First-principles data

NH3 on amorphous SiO2 bearing 2.1 nm⁻² –OSi(CH3)3 and 2.1 nm⁻² OH, adsorbed as the whole molecule, 0.69 per square nanometre by HSE06-D3//r2SCAN+rVV10 (remark: not checked against measurements; distant slab atoms move, so it may depend on the cell's size; one small patch, and a learned potential made the glass; the surface is metastable, as it has a lower form) -> E_slab+ads − E_slab − E_ads,free -0.64 eV